Simulation summary

We ran one-shot HSE06 on r2SCAN+rVV10 orbitals and geometries on an unsupported (101) slab of rutile GeO2 (space group P42/mnm) containing 6 cation layers (2×1 cell, with 1 H2O taken up on each face per 46 Å² cell) (remark: not checked against measurements) and found that its energy with respect to bulk rutile (P42/mnm) and gas-phase H2O at 0 K is 279.5 meV per cation.